First-principles data

crystal & space group & method & bulk elastic modulus [GPa] \\
\hline
cubic Ta$_6$SnSb & Pm$\bar{3}$ & SevenNet-l3i5 (machine-learned potential) & 181 \\